Simulation summary

According to HSE12, Sr₂ZnPBi in Cmc2₁, No. 36 (at 8 GPa) has a computed band-gap energy of 0.5 eV.
According to SevenNet-l3i5 (machine-learned potential), MnHgSSe in Cm, No. 8 has a bulk modulus B0 of 48 GPa.
According to GGA-PBEsol, CoNi3Cu2 in P3m1 (+2.4% uniaxial strain along [11-20]) has a unit cell dimension a of 2.463 Å, a length of lattice vector c of 12.10 Å, a density of 9.311 g/cm3, a mean NN distance of 2.446 Å, a shortest center-to-vertex distance in the Co coordination polyhedron of 2.431 Å and a maximum distance from Co to its first-shell neighbors of 2.525 Å.
At the r²SCAN level, Sn₂AuPdLa in P4/nmm, No. 129 (+1.5% uniaxial strain along [110]) shows a unit cell dimension a of 4.693 Å, a length of lattice vector c of 10.71 Å, a density of 9.568 g/cm3, a mean NN distance of 2.821 Å, a shortest center-to-vertex distance in the Pd coordination polyhedron of 2.587 Å and a maximum distance from Pd to its first-shell neighbors of 2.675 Å.